Simulation summary

formula & symmetry & system & functional & static permittivity \\
\hline
Ag$_{3}$SO$_{4}$F & P-43m & - & DFT (PBEsol) & 10.1 \\
Sr$_{4}$TeSe$_{3}$ & R-3m & - & r²SCAN+D3(BJ) & 10.3 \\
ScZn$_{3}$InO$_{6}$ & R3m & at 4 GPa & r2SCAN meta-GGA & 11.3 \\
Zn$_{4}$SeTe$_{3}$ & I-42m & - & r2SCAN meta-GGA & 10.4 \\
FrAgCu2Se2 & C2/m & +1% biaxial strain in the (010) plane & r²SCAN+D3(BJ) & 6.5 \\
MgLi2SiSe4 & Pmn21 & - & r2SCAN meta-GGA & 6.8 \\
CaAuO2 & C2/m & - & r²SCAN+D3(BJ)-ATM & 16.0 \\
Ba$_{3}$NF$_{3}$ & P2$_{1}$/m & - & DFT (PBEsol) & 33.3 \\